Simulation summary

Calculations on RhTe6I3 (R-3c, rhombohedral) with r2SCAN+D4 yield a mass per unit volume of 5.94 g cm⁻³ and an energy above the convex hull of competing phases of -38 meV atom⁻¹.

Calculations on K7CuF9 (R3m, rhombohedral) with r2SCAN meta-GGA yield a calculated E_gap of 1.42 eV.

Calculations on KPtSb (P213, cubic) with r2SCAN meta-GGA yield an enthalpy of formation of -0.59 eV per atom.

With the learned potential PET-OMATPES, at its own relaxed structure and not DFT's, we obtain for CeNiPt6 (Fm-3m, cubic) a volume V after geometry optimisation with a machine-learned force field of 16.20 Å³ per atom, an E_f (MLIP energies, MLIP-relaxed geometries) of -0.480 eV per atom and a machine-learned force field energy above the hull of competing phases at MLFF-optimised geometries of 144 meV atom⁻¹.

With r2SCAN meta-GGA, we obtain for Sc3Fe8Al (P3m1) a mass per unit volume of 5.94 g cm⁻³, an energy above the convex hull of competing phases of 43 meV atom⁻¹, a cohesive energy of 4.56 eV per atom and a D(EF) of 0.60 per eV per atom.

Calculations on CsScO2 (P63/mmc, hexagonal) with HSE06 hybrid DFT yield a volume per atom of 16.0 Å³ per atom.

With r2SCAN meta-GGA, we obtain for K2PtC2 (P63/mmc, hexagonal) an enthalpy of formation of -0.13 eV per atom.

With r2SCAN meta-GGA, we obtain for USbS (P4/nmm) a mass per unit volume of 8.77 g cm⁻³, an energy above the convex hull of competing phases of -53 meV atom⁻¹, a cohesive energy of 4.96 eV per atom and a D(EF) of 0.50 per eV per atom.

Calculations on RaMgI4 (I41/a, tetragonal) with HSEsol yield a magnetization M of 0.00 Bohr magnetons per atom.

With r2SCANh, we obtain for CaSbO2I (Cmcm, orthorhombic) a volume per atom of 20.5 Å³ per atom.

Calculations on RbClF2 (I4/mcm, tetragonal) with HSE06 hybrid DFT yield a calculated E_gap of 5.15 eV.

With DFT (PBE), we obtain for CoSeS (P213, cubic) a shear modulus μ of 70 GPa and a modulus of elasticity in tension of 174 GPa.